DFT results

harmonic transition-state theory on RPBE//rev-vdW-DF2 run on reaction MoCp(CO)* → Mo(Cp)* + CO* on Mo(110) finished: log10 of the backward rate constant in s⁻¹ (300 °C, per site at unit coverages) = 12.7